DFT results

(100) Cu$_{5}$In surface (#65), t$_{film}$ = 7.6 Å; vdW-DF-C09 (remark: doubtful); average DOS within approximately ±0.2 eV of the Fermi level 0.341 states/eV per atom